First-principles data

We ran PBE+rVV10L on a (010)-oriented surface of orthorhombic YIn2N3 (Immm) (thickness t = 4.8 Å) and found that its calculated minimum direct energy gap is 0.488 eV. When hexagonal Sc6GaTe2 (P-62m) is calculated with PET-OMat-S (machine-learned potential), the formation enthalpy is -0.7 eV/atom.